Calculated properties

PBEsol ΔSCF on r2SCAN geometries gives chlorine at the oxygen position adjacent to an oxygen vacancy in baddeleyite (zirconium(IV) oxide) (charge +1, on the O site with 3 Zr at 2.05 to 2.16 Å, atom: Cl with 4 Zr at 2.48 to 2.72 Å and 7 O at 2.58 to 3.06 Å, part of the defect) (remark: such values missed their lab check, which had only other elements) a ΔE$_{B}$(Cl 2p) relative to Cl_O (q = +1) of 0.12 eV.